Calculated properties

ωB97M-V//ωB97X-D3(BJ) gives gaseous P(vinyl)2 (name: divinylphosphorus) a P 3p share of the orbital emptied by vertical ionization of 60 %, a C 2p share of the orbital emptied by vertical ionization of 40 % and a root-mean-square radius of the orbital emptied by vertical ionization of 2.2 Å.